Calculated properties

crystal & symmetry & functional & remark & result \\
\hline
calcium ruthenium trioxide & P6322, No. 182 & r²SCAN & - & N_3d(EF) of Ca in states/(eV·Ca atom) 0.026; N_4d(EF) of Ru in states/(eV·Ru atom) 0.95; N_2p(EF) of O in states/(eV·O atom) 0.13 \\
C22H14Br2N2 & Pnc2 & HSE & - & computed energy band gap 4.1 eV \\
Hf5N4 & R-3m & r²SCAN & elastically unstable & elastic stiffness C11 392 GPa; elastic stiffness C12 170 GPa; elastic stiffness C13 152 GPa; elastic stiffness C33 401 GPa; elastic stiffness C44 -10.9 GPa; elastic stiffness C14 -53.2 GPa \\
Cs2EuO12P4 & I-4, No. 82 & r²SCAN & - & energy above hull (E_hull) 18 meV per atom; cohesive energy of the solid 5.26 eV per atom; calculated density 3.78 g/cc \\
CuMnO3F & C2/m & r2SCAN+U & - & magnetic moment per atom 0.5 Bohr magnetons per atom \\
CuF4Li & P21/c, No. 14 & HSE & - & computed minimum direct band gap 3.46 eV; computed Eg^SOC 3.28 eV \\
monoclinic copper germanium sulphide & - & r²SCAN & - & electric field gradient Vzz at Ge -7.62 ×10²¹ V/m²; EFG asymmetry parameter η at the Ge site 0.71; magnitude of CQ(Ge) 36.1 MHz; highest-frequency Ge NQR line 5.76 MHz \\
Ba2Bi4Sn3 & P-1, No. 2 & r2SCAN+rVV10 & - & elastic stiffness C45 0.0 GPa; elastic stiffness C46 0.0 GPa; elastic stiffness C56 0.9 GPa \\